Computed values

Formula; Symmetry; Case; Theory; Remark; Result
N-incorporated SiO2 on the polar surfaces of 4H-SiC; -; "Si atom (bonded to 3 O at 1.61 to 1.63 Å and 1 Si at 2.36 Å; 1.2 Å from the defect's centre; 4.2 Å into the amorphous SiO2 from the interface at the C face (000-1) of 4H-SiC) at an O vacancy (charge 0; 3.4 Å into the amorphous SiO2 from the interface at the C face (000-1) of 4H-SiC) in a stack"; r2SCAN ΔSCF on HSE06 geometries; "atoms' shifts narrowly missed their lab check; one small model of the interface; the frozen core made Si's shifts 12% too large in test molecules; includes this model's interface dipole"; shift in the silicon 2p core-electron binding energy from its mean inside the pristine 4H-SiC 1.77 eV
SiO2/Si3N4 interface; -; "Si atom (bonded to 3 N at 1.67 to 1.70 Å and 1 Se at 2.72 Å; bonded to the added Se; 5.8 Å into the amorphous Si3N4 from the other interface) at an N dangling bond (backed by two Si) with Se in place of the N (charge +2; 5.3 Å into the amorphous Si3N4 from the interface) in a stack"; HSE06 ΔSCF; "atoms' shifts narrowly missed their lab check; one small model of the interface; the frozen core made Si's shifts 12% too large in test molecules"; Si 2p chemical shift from the average binding energy in the bulk-like region of the amorphous Si3N4 in the absence of the defect 2.02 eV
SiO2 film on the Si(001) substrate; -; "Si atom (bonded to 4 Si at 2.34 to 2.36 Å; 3.0 Å from the defect's centre; 6.5 Å into the Si from the interface) at interstitial H (charge +1; 7.0 Å into the Si from the interface) in a stack"; HSE06 ΔSCF; "atoms' shifts narrowly missed their lab check; one small model of the interface; the frozen core made Si's shifts 12% too large in test molecules"; Si 2p core-level shift relative to the mean binding energy inside defect-free Si 0.44 eV
HfO2/SiO2 on Si0.75Ge0.25(001) pseudomorphically strained to Si; -; "Si atom (bonded to 3 Si at 2.36 to 2.39 Å and 1 Ge at 2.48 Å; 3.7 Å from the defect's centre; 7.4 Å into the Si0.75Ge0.25 from the Si0.75Ge0.25/SiO2 interface at the channel's upper face) at a Si vacancy (charge -1; spin moment 1 μB; 7.3 Å into the Si0.75Ge0.25 from the Si0.75Ge0.25/SiO2 interface at the channel's upper face) in a stack"; r2SCAN ΔSCF on HSE06 geometries; "atoms' shifts narrowly missed their lab check; one small model of the interface; the alloy is an ordered stand-in; the mean of any spin-split line; the frozen core made Si's shifts 12% too large in test molecules"; Si 2p core-level shift relative to the same atom in the defect-free structure -0.40 eV
SiO2-on-GaN heterostructure with (1-100) substrate orientation; -; "Si atom (bonded to 4 O at 1.57 to 1.82 Å; 2.7 Å from the defect's centre; 5.3 Å into the amorphous SiO2 from the interface) at an O vacancy (charge +2; 4.3 Å into the amorphous SiO2 from the interface) in a stack"; r2SCAN ΔSCF on HSE06 geometries; "atoms' shifts narrowly missed their lab check; one small model of the interface; the frozen core made Si's shifts 12% too large in test molecules; not converged with the cell's size"; Si 2p core-level shift relative to the same atom in the defect-free structure 2.28 eV
4H-SiC; P63mc; interstitial Fe, 4H polytype, charge -2, atom: Si with 4 C at 1.88 to 1.95 Å and 1 Fe at 2.21 Å, 2.2 Å from the defect; PBEsol ΔSCF on r2SCAN geometries; "such values missed their lab check; the frozen core may make Si's shifts 10 to 20% too large"; "Si 2p BE shift referenced to the same crystallographic site in the pristine host -1.08 eV; ΔE_B(Si 2p) relative to the perfect-crystal Si site average -1.06 eV"
(001) silicon with ZrO2 over an interlayer of SiO2; -; "Si atom (bonded to 3 Si at 2.39 to 2.44 Å; 0.0 Å from the defect's centre; 0.2 Å into the Si from the Si/SiO2 interface at the channel's upper face) at a Si dangling bond (backed by three Si) (charge -1; 0.2 Å into the Si from the Si/SiO2 interface at the channel's upper face) in a stack"; r2SCAN ΔSCF on HSE06 geometries; "atoms' shifts narrowly missed their lab check; one small model of the interface; the frozen core made Si's shifts 12% too large in test molecules"; Si 2p core-level shift relative to the same atom in the defect-free structure -1.46 eV
Si3N4 film on the Si(001) substrate; -; "Si atom (bonded to 1 H at 1.50 Å and 3 N at 1.67 to 1.74 Å; bonded to the added H; 1.8 Å into the amorphous Si3N4 from the interface) at an N vacancy with added H (charge 0; 0.3 Å into the amorphous Si3N4 from the interface) in a stack"; r2SCAN ΔSCF on HSE06 geometries; "atoms' shifts narrowly missed their lab check; one small model of the interface; atoms move off their sites; the frozen core made Si's shifts 12% too large in test molecules; includes this model's interface dipole"; Si 2p core-level shift relative to the mean binding energy inside defect-free Si 2.14 eV
Si2N2O film on the Si(001) substrate; -; "Si atom (bonded to 4 N at 1.70 to 1.84 Å; 1.9 Å from the defect's centre; 3.6 Å into the amorphous Si2N2O from the other interface) at an N vacancy (charge +1; 4.6 Å into the amorphous Si2N2O from the interface) in a stack"; HSE06 ΔSCF; "atoms' shifts narrowly missed their lab check; one small model of the interface; the frozen core made Si's shifts 12% too large in test molecules; includes this model's interface dipole"; Si 2p core-level shift relative to the mean binding energy inside defect-free Si 3.37 eV
h-boron nitride; P63/mmc; nearest-neighbor Si_B–Si_B pair, at the measured lattice, charge 0, atom: Si with 3 N at 1.74 to 1.75 Å and 1 B at 2.13 Å, part of the defect; PBEsol ΔSCF on r2SCAN geometries; "such values missed their lab check; the frozen core may make Si's shifts 10 to 20% too large"; Si 2p binding energy minus that of silicon substituting for boron in charge state +1 -2.44 eV